Simulation summary

At the r2SCAN linear response, mean field level, Cs3Co2Fe3O10 (space group C2) shows a T_N^MFA (linear response) of 2254 K. At the r2SCAN linear response level, CsFeOSe (space group Ima2) (transition: Néel) shows a T_N^MFA (linear response) of 1701 K, a Weiss constant θ from linear-response Jij of -1610 K, a magnon bandwidth from linear-response theory of 203 meV and a linear-response magnon speed of 74.3 km s⁻¹. According to r2SCAN linear response, mean field, orthorhombic Fe2O8SiSr3 (space group #26) has a T_N^MFA (linear response) of 1219 K. At the r2SCAN linear response, mean field level, monoclinic FeSe2Tl (space group #12) shows a T_N^MFA (linear response) of 1921 K. At the r2SCAN linear response, mean field level, orthorhombic Cl4CsTi (space group #63) shows a T_N^MFA (linear response) of 101 K. At the PBE+U linear response, mean field level, CsCoO2 (space group C2/c) (transition: Néel) shows a T_N^MFA (linear response) of 1128 K. At the r2SCAN linear response, mean field level, monoclinic Fe4LaNd3O12 (space group #6) shows a T_N^MFA (linear response) of 877 K. At the r2SCAN linear response, mean field level, β-manganese monosulfide (space group #216) shows a T_N^MFA (linear response) of 389 K.